Calculated properties

W2Se3S in Cm, +1.5% biaxial strain in the (100) plane by PBE+D3(BJ) => longest Se bond length in the first coordination shell 2.554 Å, lattice strain perpendicular to the (100) planes -0.841 %
Li4TeSeO8 in Amm2, no. 38, -3% equibiaxial strain in (001) by DFT-PBEsol => longest Se bond length in the first coordination shell 1.683 Å, lattice strain perpendicular to the (001) planes 3.035 %